DFT results

With GGA-PBEsol, we obtain for cubic CoPt in Pm-3m, no. 221 (remark: without LO-TO splitting) a highest phonon wavenumber at q = 0 (without LO–TO splitting) of 208 cm-1.